First-principles data

[r2SCAN meta-GGA] tetragonal La2IrSn8 (P4/mmm): reflectance (450 nm) = 63 %, reflectance (550 nm) = 65 %, reflectance (633 nm) = 65 %, reflectance (650 nm) = 67 %